DFT results

compound  symmetry  system  theory  remark  result
Ru-Rh-Al compound RuRh2Al3  P4/mmm  -  MACE-MPA-0 (machine-learned potential)  -  G_VRH 125.2 GPa; Hill-averaged Young's modulus 311.4 GPa; single-crystal elastic constant C11 370.6 GPa; single-crystal elastic constant C12 120.5 GPa; single-crystal elastic constant C13 112.7 GPa; single-crystal elastic constant C33 384.6 GPa
Fe6PtNi  Fm-3m  +1.5% biaxial strain in the (110) plane  EAM (force field)  -  mean atomic volume 12 Å3/atom
Co-Ag-Al compound Co3AgAl4  Im-3m  -  DFT-PBEsol  -  single-crystal elastic constant C44 122.3 GPa; highest spin moment of any atom 0.407 μB; isotropic Poisson ratio (VRH) 0.300; polycrystalline longitudinal elastic wave velocity vl 6.405 km/s; isotropic aggregate VS 3.421 km/s; Debye temperature ΘD from the average sound velocity 491.3 K
Ta4Mo3  I4mm  -  EAM (force field)  -  mean atomic volume 17 Å3/atom
Zr-Pt-In-Ga compound Zr4PtIn2Ga  P4/mmm  -  hybrid DFT (HSE06)  -  computed electronic band gap 0.0 eV
barium zinc oxide (Ba3ZnO4)  R-3c  -  AM05  -  average electron effective mass 0.55 m_e
cadmium aluminum fluoride (CdAlF5)  Immm  -  SevenNet-l3i5 (machine-learned potential)  -  mean atomic volume 14 Å3/atom
Mn-Cu-Ga compound Mn2CuGa  F-43m  -  PET-OMat-S (machine-learned potential)  without LO-TO splitting  highest phonon wavenumber at q = 0 (without LO–TO splitting) 219 cm⁻¹
Mn-Fe-Pd-Ni compound MnFe2PdNi2  Pmmm  -  DFT (r2SCAN)  not the ground state  net magnetization 1.8 μB/atom
Sr2Rh2GeSi  P4mm  -2% biaxial strain in the (001) plane  DFT (r2SCAN)  doubtful  energy difference ΔE with respect to the unstrained lattice 8.917 meV/atom
In2GaAlSb2As2  Cm  -1.6% uniaxial strain along [001]  DFT (r2SCAN)  -  mean atomic volume 28 Å3/atom
V-Fe-Co compound V2FeCo3  C2  -  PBEsol+DMFT  -  maximum dynamically screened moment of a d shell in the paramagnetic state 1.086 μB; largest instantaneous d-electron local moment 2.031 μB; quasiparticle mass renormalization 1.814